DFT results

a single Nb adatom at an A step (with a square microfacet) of Pt(111) was studied in GGA-PBEsol (remark: the adatom is metastable, as it's lower once it enters or rearranges the surface), where its energy at the step's foot relative to the terrace equals -1.610 eV.
Within r2SCAN+rVV10, a single W adatom at a B step (with a triangular microfacet) of Ir(111) (remark: the adatom is metastable, as it's lower once it enters or rearranges the surface; the program warned about an electronic state) is found to have an energy at the step's foot relative to the terrace of -1.123 eV.
a single Ti adatom at a close-packed step of Al(100) was studied in GGA-PBEsol (remark: the adatom is metastable, as it's lower once it enters or rearranges the surface), where its energy at the step's foot relative to the terrace equals -0.621 eV.